Simulation summary

compound & symmetry & system & functional & remark & result \\
\hline
one Ne atom on free-standing graphene with a single C vacancy & - & at the transition state for passing through & r2SCAN+rVV10 & a lower path may be missing & highest harmonic wavenumber of the guest with the sheet frozen 430 cm-1; guest harmonic frequency ω (mode 2 in descending order, sheet held rigid) 387 cm-1; imaginary vibrational frequency along the pathway with the membrane atoms frozen 264 cm-1 \\
hydroxylated wz-ZnO(0001) (5.6 μ-OH nm⁻²) & - & surface Zn atom (bonded to 4 O; 1.3 Å below the adsorbate-free surface's top heavy atom) beside the adsorbed product of the step OH* + H2O2 → OOH* + H2O, surface coverage 0.92 nm⁻² & PBEsol ΔSCF on r2SCAN+rVV10 geometries & the slab has an unscreened polarization field; the slab's own field lowers the top's lines by roughly 0.2 eV against the substrate's; the product may have lower forms & Zn 2p3/2 BE shift from the substrate signal 0.60 eV \\
amorphous oxide of In and Zn in the atomic ratio 1:5 & - & Zn atom (bonded to 3 O; 3.05 Å from the defect) at an O vacancy (charge 0; the missing O was bonded to 1 In and 3 Zn; nearest metals Zn at 1.7 Å, Zn at 1.9 Å, Zn at 2.0 Å, In at 2.6 Å and Zn at 3.1 Å) & r²SCAN & such values missed their lab check; a learned potential made the glass; it may ionize in a larger cell & ⁶⁷Zn C_Q 49.7 MHz; EFG tensor asymmetry 0.78 \\
reaction AlI3* → AlI2* + I* on Al-terminated γ-TiAl(110) precovered with 4.4 N(CH3)2 per nm² & - & cell cross-section 1.37 nm^2 & harmonic transition-state theory on rev-vdW-DF2 & this method missed its lab check on clean surfaces' barriers; the surface itself rearranges; the layer rearranges into a higher form than its reference, and a lower one may exist; the saddle has no imaginary mode on a rigid slab; may be too fast, as any rise to the separated fragments isn't counted & log10 of the forward rate constant in s⁻¹ at 200 °C 1.1; log10 of the forward rate constant in s⁻¹ at 300 °C 3.1; log10 of the forward rate constant in s⁻¹ at 400 °C 4.4 \\
clean (0001) face of Al₂O₃ in the alpha phase & - & O atom (in Cl2OW; bonded to W) of reacted WOCl4 (split into Cl2OW (on Al and O) and 2 × Cl (on Al)), surface coverage 0.73 nm⁻² & r2SCAN ΔSCF on r2SCAN+rVV10 geometries & not checked against measurements; other products may be lower & O 1s binding-energy shift excluding final-state relaxation, relative to O bound to W in gaseous WOCl₄ -1.24 eV \\
Ga impurity at the Σ5 (310)[001] symmetric tilt grain boundary in face-centered cubic Al & - & solute coverage of one atom per 1.01 nm² & RPBE & only its sign in r2SCAN was checked against measurements & Rice-Wang change in work of separation per solute atom, solute at its most stable site on either fracture surface (negative if embrittling) -0.39 eV \\
fluorinated bixbyite In₂O₃(111) with 3.4 F/nm² & - & reaction InI2* + F* + SiI4(g) → InI3* + SiFI3(g) at a top In atom (originally bonded to 3 O and 3 F), 1.78 nm^2 surface supercell & rev-vdW-DF2//r2SCAN+rVV10 & not checked against measurements; a state may be metastable & reaction energy of ligand uptake -0.83 eV \\
pristine Mo(110) after an uptake of 10.7 Br atoms nm⁻² & - & recoil ejection of Br from the surface, PKA: outermost Br with 1 Br–Mo bond to the surface, direction: outward normal, cell: 0.84 nm², temperature: 0 K & PBEsol on r2SCAN geometries & the same calculation in r2SCAN missed its lab check on differences between elements' cohesive energies & vertical dissociation energy for removing a neutral bromine atom at fixed geometry 2.85 eV \\
gas-phase protolysis SiH(N(CH3)2)3 + HCl → SiHCl(N(CH3)2)2 + HN(CH3)2 & - & - & r2SCAN-D4//ωB97X-D3(BJ) & the same calculation in ωB97M-V missed its lab check on activation energies & enthalpy barrier at 298 K with respect to the free reactants on the singlet potential energy surface -1.8 kJ mol⁻¹ \\
the reaction NiCp(NO)* → Ni(Cp)* + NO* on Ni-terminated δ-Ni2Si(100) (axes b < a < c) precovered with 3.8 Cl per nm² & - & 1.05 nm² cell & harmonic transition-state theory on optB88-vdW//rev-vdW-DF2 & the same calculation in rev-vdW-DF2 missed its lab check on clean surfaces' barriers; the layer rearranges into a higher form than its reference, and a lower one may exist; an adsorbate's ring lies on the surface, and has nearly left its metal; may be too fast, as any rise to the separated fragments isn't counted & log10 of the forward rate constant in s⁻¹ at 200 °C 7.5; log10 of the forward rate constant in s⁻¹ at 300 °C 8.6; log10 of the forward rate constant in s⁻¹ at 400 °C 9.3 \\
amorphous Si₃N₄ with 4.3 × 10¹⁴ F/cm² and 4.3 × 10¹⁴ NH/cm² & - & etch step (*N)SiF3 + CH3F(g) → *N(CH3) + SiF4(g) (CH3F breaking the last Si-N back bond; once the site has reacted with 2 HF), Si site with initial Si-F bond lengths of 1.57, 1.58 and 1.58 Å and Si-N of 1.67 Å, cleavage of the 1.67 Å bond, 1.16 nm² surface cell & r2SCAN+rVV10 & this method missed its lab check on barriers; its edge-sharing tetrahedra may be unusually reactive; one patch of a glass that a learned potential made; one site of one small amorphous model; the surface is metastable, as it has a lower form & reaction barrier measured from the adsorbed initial state 2.67 eV; TS energy relative to isolated reactants 2.23 eV; transition-state energy relative to the adsorbed products 3.23 eV \\
substrate-free TiO₂ film (tetragonal rutile, P42/mnm) with (110) orientation and 6 layers of cations & - & 2×1 surface cell, unpassivated surfaces, 1 Mg_Ti and 1 V_O per 38 Å² supercell, dopants in the central layers of the slab & one-shot HSE06 on r2SCAN+rVV10 orbitals and geometries & not checked against measurements; one-shot gaps come out too wide in this compound; the k-mesh can miss a band edge & electron affinity of the surface with the higher vacuum level 4.73 eV; electron affinity χ at the face with the lower vacuum level 4.39 eV; theoretical band gap (counting any surface states) 3.71 eV \\
CH₃CH₂NCH₂* on Al-terminated Ni₂Al₃(101̄1) & - & - & rev-vdW-DF2 & this method missed its lab check on binding energies & harmonic Gibbs free energy of adsorption at 10 Pa and 200 °C -1.19 eV; harmonic Gibbs free energy of adsorption at 10 Pa and 300 °C -0.91 eV; harmonic Gibbs free energy of adsorption at 10 Pa and 400 °C -0.63 eV \\
amorphous oxide with a metal composition of In:Ga:Zn = 1:2:1 & - & O atom (bonded to 1 In and 2 Ga; 3.56 Å from the defect) at interstitial H (charge -1; as a hydroxyl; nearest metals Ga at 2.3 Å, Ga at 2.4 Å, In at 2.5 Å, Ga at 2.6 Å and In at 2.9 Å) & LAK on r2SCAN geometries & such values missed their lab check; a learned potential made the glass; metals trap two of the electrons, and in HSE06 such forms are almost never as stable as charge +1; includes a lasting rearrangement of the glass & ¹⁷O QCC (C_Q) 5.53 MHz \\
amorphous oxide with a metal composition of In:Ga:Zn = 2:3:1 & - & O atom (bonded to 1 In and 2 Ga; 2.33 Å from the defect) at an O vacancy (charge +2; the missing O was bonded to 4 In; nearest metals In at 2.2 Å, In at 2.4 Å, In at 2.6 Å, Ga at 2.7 Å and In at 2.8 Å) & HSE06 on r2SCAN geometries & such values missed their lab check; a learned potential made the glass & ¹⁷O QCC (C_Q) 4.72 MHz \\
F-terminated amorphous HfO₂ (6.7 F nm⁻²) & - & Ti atom (bonded to 4 Cl, and to O and F of the surface) of intact adsorbed TiCl4, surface coverage 0.84 nm⁻² & r2SCAN ΔSCF on r2SCAN+rVV10 geometries & not checked against measurements; one small patch, and a learned potential made the glass; the surface is metastable, as it has a lower form; a bond of the surface opens; less sure for a transition metal in a compound & initial-state contribution to the Ti 2p3/2 core-level shift relative to Ti bonded to 4 Cl in gas-phase TiCl₄ 0.16 eV \\
reaction NiCl2(g) + 3 SiH2I2(g) → NiSi(s) + 1/2 SiCl4(g) + 3/2 SiI4(g) + 3 H2(g) & - & - & optB88-vdW//rev-vdW-DF2 & this method missed its lab check, putting depositions too far uphill & E_elec(products) − E_elec(reactants) -3.94 eV; ΔG_rxn (200 °C, each gas at 1 bar) -3.93 eV; ΔG_rxn (300 °C, each gas at 1 bar) -3.92 eV; ΔG_rxn (400 °C, each gas at 1 bar) -3.91 eV \\
reaction Al(C₂H₅)₃* → Al(C₂H₅)₂* + C₂H₅* on Al-terminated D0₂₃-ZrAl₃(110) & - & - & harmonic transition-state theory on optB88-vdW//rev-vdW-DF2 & the same calculation in rev-vdW-DF2 missed its lab check on barriers; it probably has a faster way to split; the saddle is mainly another motion than the bond's breaking; a reactant or product has no intact minimum; further bonds break past the saddle & log10 of the forward rate constant in s⁻¹ at 200 °C 12.4; log10 of the forward rate constant in s⁻¹ at 300 °C 12.4; log10 of the forward rate constant in s⁻¹ at 400 °C 12.5; reactive sticking coefficient at 300 °C (log10) 0.0 \\
TS2 of H2O attack on the Si–N bond in aqueous solution, Si(NH₂)₂(OH)–NHSiH₃ Si3N4 model cluster & - & 2 further explicit waters, in pure water, associative path; at this point: H transfer & ωB97M-V/SMD//B3LYP-D4 & - & Si-N WBO (bond to leaving group) 0.49; charge of the central Si in Knizia's intrinsic atomic orbital scheme 1.77 e; partial charge on the leaving nitrogen from intrinsic atomic orbital analysis -1.03 e \\
substitutional Ir on one Si site 2.5 Å below the Si-terminated (112) surface of tetragonal MoSi₂ & - & - & rev-vdW-DF2 & this method missed its lab check on pure metals & substitution energy E_sub (Ir on the Si site, elemental solid reference states) 1.77 eV; energy of the impurity at this site relative to the same kind of site 4.4 Å deep (negative means more stable here) -0.85 eV \\
Sr/Mo co-substituted ZrO₂ (monoclinic, P21/c) with cation fractions of 6.25% and 6.25%, respectively & - & no applied stress, one SQS realization with cell contents Zr₂₈Sr₂Mo₂O₆₄ & HSE06 on r2SCAN+rVV10 geometries & not checked against measurements & energy difference from the polar Pca2_1 phase, E − E(Pca2_1) -34.7 meV per formula unit \\
interstitial H near the interface of SiO2 on the polar faces of Al0.25Ga0.75N & - & 2.4 Å into the amorphous SiO2 from interface 2, the N face, (000-1), of Al0.25Ga0.75N against SiO2, bonded to 1 O at charge +1, bonded to 1 Ga at charge -1, Fermi level at the VBM of Al0.25Ga0.75N, against H2 molecules & HISS & one site in one model; its depth differs with its charge; not checked against measurements & formation energy, charge state -1 3.98 eV \\
Aurivillius-phase strontium bismuth tantalate & Cmc2₁, no. 36 & Ba_Ta & DD-RSH-CAM & - & dNN(Ba–O) at q = +1 2.45 Å; barium displacement from the lattice site in the +1 charge state 1.12 Å; dNN(Ba–O) at q = -1 2.40 Å; barium displacement from the lattice site in the -1 charge state 1.00 Å; dNN(Ba–O) at q = -3 2.38 Å; barium displacement from the lattice site in the -3 charge state 0.66 Å \\
perovskite BaTiO₃ with 1 K on the Ba site and 1 Nb on the Ti site in 8 formula units & - & 1 SQS, σ = 0, Cm, apc ≤ bpc ≤ cpc, monodomain, 0 K, clamped lattice & LDA & the same calculation in r2SCAN+rVV10 missed its lab check; the cell is polar, so this may be a frozen ferroelectric's response & lowest principal value of the static dielectric constant κ 53.9; middle principal value of the diagonalised static permittivity tensor 88.0; largest principal component of the total (electronic + ionic) static dielectric tensor 90.5 \\